First-principles data

PBE0-D3(BJ)//ωB97X-D3(BJ) (ωB97X-V for some structures) predicts that the reactant complex of the gas-phase ligand exchange Ni(acac)2 + SiH2I2 → Ni(acac)I + SiH2IOC(CH3)(CHC(CH3)(O)) (triplet; acac: acetylacetonate) (remark: not checked against measurements; a ground state's spin is unsure) has an enthalpy relative to the separated reactants at 298 K of -32.4 kJ/mol.

r2SCAN on r2SCAN+rVV10 geometries gives an N atom (in NH2; bonded to 2 H, and to 2 W of the surface; one of 2 alike) of the adsorbed product of the step N2H4 → NH2* + NH2* (N2H4 dissociates at its N-N bond) on adsorbate-free W (110) facet (adsorbate coverage of 0.88 per nm²) (remark: the product may have lower forms) a Bader atomic charge q(N) in the electronic ground state of -1.37 e, a QTAIM charge of N in the presence of the core hole, including the hole's charge of -1.35 e and a ΔN_Bader of the adsorbate (core-hole state minus ground state, overestimates charge transfer) of 0.53.

HSE06 on r2SCAN geometries gives an O atom (neighbours Zn at 1.94 Å (which has 4 O), Zn at 1.96 Å (4 O), In at 2.10 Å (6 O); 3.28 Å from the defect) at an O vacancy holding one H (charge 0; as H on metal; the missing O was bonded to 2 In and 2 Zn; nearest metals In at 1.7 Å, In at 2.1 Å, Zn at 2.5 Å, Zn at 2.7 Å and Zn at 2.9 Å) in a-InGaZnO (In:Ga:Zn = 5:1:6) (remark: not checked against measurements; a learned potential made the glass; it may ionize in a larger cell; this form is never the stable one in HSE06) a ¹⁷O isotropic hyperfine coupling constant of -32.0 MHz, a ¹⁷O hyperfine principal value (smallest in magnitude) of -23.8 MHz, an intermediate-magnitude principal value of the ¹⁷O hyperfine tensor of -23.9 MHz and a largest-magnitude ¹⁷O A-tensor principal component of -48.3 MHz.

LAK on r2SCAN geometries gives a Zn atom (bonded to 5 O; 2.76 Å from the defect) at interstitial H (charge -1; as a hydroxyl; nearest metals Ga at 2.5 Å, Zn at 2.6 Å, Zn at 2.7 Å, Zn at 2.8 Å and Ga at 2.8 Å) in amorphous Ga-Zn oxide (Ga:Zn = 1:2) (remark: such values missed their lab check; a learned potential made the glass; metals trap two of the electrons, and in HSE06 such forms are almost never as stable as charge +1; the sign means little, as η is near 1) a C_Q (e²qQ/h) of ⁶⁷Zn of 19.6 MHz.

rev-vdW-DF2 predicts that the band of the Ga-O stretch of OH bonded to Ga (the higher in wavenumber of 2 such; one mode per cell) at the reacting site before the step O-H* + O-AlCl2* → (O)2AlCl* + HCl (earlier: AlCl3 monomer binds at O-H and loses Cl as HCl) on amorphous InGaZnO₄ with a surface OH density of 6.9 nm⁻² (in-plane cell area of 1.2 nm²) (remark: not checked against measurements; one small patch, and a learned potential made the glass; other bonds also changed, which the equation doesn't show) has a surface-normal component of the infrared intensity per cell of 11 km/mol.

DFT-PBEsol predicts that a single Ti adatom on Au(111) under 1.5% of biaxial tension (remark: the same calculation in r2SCAN+rVV10 missed its lab check on metal adatoms) has a ΔE_ads from the free atom (negative = exothermic) of -4.425 eV.

DFT-r2SCAN predicts that diffusion of the pair of substitutional Cl and a vacancy on Ni sites along the Σ5 (210)[001] symmetric tilt grain boundary in CsCl-type NiAl (remark: not checked against measurements; a lower path may exist) has a [001] migration barrier of 1.63 eV, a [1-20] migration barrier of 2.82 eV, a minimum migration barrier over directions, relative to the bulk value of -1.40 eV and a migration barrier in the easiest direction minus the bulk's, plus the segregation energy of -3.19 eV.

DFT-r2SCAN predicts that a Zn atom (bonded to 4 O; 3.28 Å from the defect) at an O vacancy holding one H (charge +1; as H on metal; the missing O was bonded to 2 Ga and 1 Zn; nearest metals Ga at 1.6 Å, Ga at 2.0 Å, Zn at 2.5 Å, Zn at 3.1 Å and Zn at 3.3 Å) in amorphous Ga-Zn-O with Ga:Zn = 1:1 (remark: such values missed their lab check; a learned potential made the glass) has a C_Q (e²qQ/h) of ⁶⁷Zn of -18.1 MHz and an asymmetry parameter η of the electric field gradient tensor of 0.60.

rev-vdW-DF2 gives an ordered monolayer of the phosphonic acid C8H19O3P (R-PO(OH)2 → RPO3H* + ½ H2, R = octyl) on Nb(110) (clean surface) (Γ = 3.72 molecules nm⁻², 2/cell) (remark: not checked against measurements) a monolayer formation energy per molecule from the uncoated substrate and the vapor (negative values favorable) of -3.70 eV, an area-normalised energy of reaction between the uncoated substrate and the vapour (negative when exothermic) of -13.8 eV/nm² and a bare-substrate work function of 4.69 eV.

RPBE at r2SCAN's lattice predicts that the H interstitial next to antisite As on the B sublattice in zinc-blende boron monoarsenide (C3v-symmetric defect, net charge 0) has a H-As bond distance at the defect in the 64-site cell with one k-point of 1.616 Å.

DD-r2SCAN predicts that the C interstitial in monoclinic zirconium oxide (total magnetic moment 1 μB for q = -1 and 0 μB for q = -2, metastable configuration at q = -1) (remark: one charge is never the lowest (negative U)) has a mass-weighted displacement ΔQ between charge states -1 and -2 of 2.27 amu^½ Å and a ΔR_max between charge states -1 and -2 of 0.27 Å.

PBE0-D3(BJ)/SMD//B3LYP-D4 predicts that solution-phase oxidation of the Si-Si linkage of SiH(OSiH₃)₂-SiH₃ (a molecular cluster representing silicon's native oxide) by H₂O₂ together with NH₃ in water (3 more explicit waters, c(etchant) = 1 mol/L, etchant preassembled, oxidation in multiple steps) (remark: this method missed its lab check; no saddle was found, so a constrained structure stands in for it) has a ΔG‡(TS1) vs. separated reactants (Si–O formation, 25 °C) of 56.7 kJ/mol.

r2SCAN+rVV10 gives hexagonal AlN (layered, basal planes fixed flat) with 12.5% Ca cation-site occupancy and a compensating N-site vacancy fraction of 4.17% (zero stress, one Al₄₂Ca₆N₄₆ special quasirandom structure (SQS)) a mean Bader net atomic charge on aluminum of 2.51 e, a mean Bader net atomic charge on calcium of 1.36 e and a mean Bader net atomic charge on nitrogen of -2.47 e.

optB86b-vdW on r2SCAN geometries gives gold impurity atoms dissolved in NbC (niobium(IV) carbide) [Fm-3m, no. 225] (Δμ_i ≤ 0 and vacancy E_f ≥ 0 as the only bounds on the rich limits, no limits from other compounds) (remark: the same calculation in r2SCAN missed its lab check; this route is in doubt) an equilibrium E_a for Nb-vacancy-assisted diffusion from the ground-state site, Nb-rich of 7.24 eV, an activation energy for C-vacancy-mediated diffusion at equilibrium under Nb-rich conditions, referenced to the most stable site of 3.32 eV, an activation energy for Nb-vacancy-mediated diffusion at equilibrium under C-rich conditions, referenced to the most stable site of 6.87 eV and an equilibrium E_a for C-vacancy-assisted diffusion from the ground-state site, C-rich of 3.45 eV.

r2SCAN ΔSCF on r2SCAN+rVV10 geometries gives an O atom (bonded to C) of intact adsorbed CO on hydroxylated monoclinic HfO2(001), with 7.6 bridging OH per nm² (coverage 0.95 per nm²) (remark: not checked against measurements; less sure, as electrons probably drifted into a level that the hole pulls down) an O 1s binding energy minus that of O bonded to C in gaseous CO of -2.20 eV and a screening contribution to the O 1s binding energy shift with respect to O bound to C in gaseous CO of -2.83 eV.

TASK on r2SCAN geometries predicts that AlP (F-43m) with Se on 1.56% of the P sites (3.8×10²⁰ cm⁻³) (periodic array of neutral dopants, at the undoped r2SCAN lattice, no spin-orbit coupling) (remark: not checked against measurements) has a band velocity renormalization v/v_undoped at the Fermi surface (corrected for Brillouin-zone folding) of 1.01, a Bloch spectral weight of the unfolded band at the Fermi level E_F of 92 %, a fraction of the band's weight on selenium at the Fermi surface of 1.7 % and a projected weight of the undoped band on the atom to be replaced, at the Fermi surface of 0.8 %.

DFT-HSE06 predicts that an O vacancy near the interface of HfO2 on Ga-terminated GaAs(001) (5.7 Å into the amorphous HfO2 from interface 2, the lower cation-terminated (001) face of GaAs against HfO2, at a site bonded to 3 Hf) (remark: one site in one model; one charge is only metastable; not converged with the cell's size; this method missed its lab check; includes rebonding) has a vertical charge transition level above the GaAs VBM (charge 0 → +1) of 0.96 eV, a relaxation energy after the vertical transition from charge 0 to +1 of 1.89 eV and a mass-weighted displacement ΔQ between charge states +1 and 0 of 27.1 amu^½ Å.

DFT-PBEsol predicts that amorphous Ti₇₂Al₁₈N₁₀ (a-Ti₇₂Al₁₈N₁₀) (melt-quench model) (remark: one sample is partly crystalline; a learned potential made the glass) has a representative N-to-nearest-N distance of 3.00 Å, a typical nearest-neighbour distance from N to Al of 3.37 Å, a typical nearest-neighbour distance from N to Ti of 2.02 Å, a representative Al-to-nearest-Al distance of 2.73 Å, a typical nearest-neighbour distance from Al to Ti of 2.67 Å and a representative Ti-to-nearest-Ti distance of 2.65 Å.

optB88-vdW//rev-vdW-DF2 gives the reaction HCOOH* → HCOO* + H* on Ru(10-15) precovered with 1.2 dmbd per nm² (1.69 nm² cell, dmbd: 2,3-dimethylbutadiene) (remark: the same calculation in rev-vdW-DF2 missed its lab check on clean surfaces' barriers; any barrier to entering the layer is left out) an E_a,app (from the gas-phase reactant) of -0.89 eV.

HSE06 on r2SCAN geometries gives crystalline BP (F-43m) containing 3.12 Si_B impurities per hundred B sites (1.3×10²¹ cm⁻³) (periodic dopants in charge state q = 0, undoped lattice parameters from r2SCAN, w/o SOC) (remark: not checked against measurements) a doping-induced valence band edge shift (aligned at the host cores) of -0.044 eV, a retained spectral weight at the valence band maximum (VBM) of 99 %, a Si share of the VB edge of 1.2 %, a doping-induced conduction band edge shift (aligned at the host cores) of -0.143 eV, a band-unfolding weight of the CBM state of 99 % and a CBM weight on Si of 3.5 %.

r2SCAN+rVV10 predicts that polar orthorhombic (Pca21) ZrO2 with La on 6.25% of the cation sites and Nb on 6.25% of the cation sites ((001) film at -2% biaxial strain, one quasi-random Zr28La2Nb2O64 cell, uniform polarization reversal with oxygen crossing the cation planes, through Pbcm) (remark: this method missed its lab check; real films switch at far lower fields) has an intrinsic E_c from the steepest slope of the path (forward) of 12.7 MV/cm and an intrinsic coercive field for backward switching, from the steepest slope of the energy path of 11.6 MV/cm.

RPBE on r2SCAN geometries predicts that the recoil ejection of SH from the surface of H-modified monolayer MoS₂ (1.4 H/nm²) (SH launched as a whole along the outward normal, its S having 3 bonds to surface Mo and lying 1.06 Å below the outermost atom, 1.40 nm² surface cell, T = 0 K) (remark: not checked against measurements) has an energy to remove a neutral SH fragment to infinity without any relaxation of 2.42 eV.

LAK predicts that Lu₂Ni₂Al [Immm, no. 71] (remark: not checked against measurements) has a product of bulk resistivity and electron mean free path for current along a, with constant mean free path of 9.12 ×10⁻¹⁶ Ω m², a (ρ₀λ)_b, constant mean free path of 29.5 ×10⁻¹⁶ Ω m², a ρ₀λ product along c (constant mean free path approximation) of 13.0 ×10⁻¹⁶ Ω m² and a direction-averaged ρ₀λ product (constant mean free path approximation) of 13.6 ×10⁻¹⁶ Ω m².

HISS gives a C-site vacancy next to a N substitutional on C in 4H-carborundum (hk configuration on the C sublattice, M = 0 μB (q = +1) and 1 μB (q = 0), metastable geometry in the +1 charge state) (remark: such barriers missed their lab check, and real ones can be far lower) a non-radiative electron-capture barrier by Marcus theory, starting from charge state +1 of 0.46 eV, a classical hole trapping barrier from configuration-coordinate potential energy curves, defect charge 0 before capture of 1.18 eV and an activation barrier for capture of a hole at charge 0, Marcus model of 0.73 eV.